Calculated properties

Formula  Case  Functional  E$_{vac}$ − E$_{VBM}$ [eV]
AlN  two-dimensional crystal  PBE+D3  5.45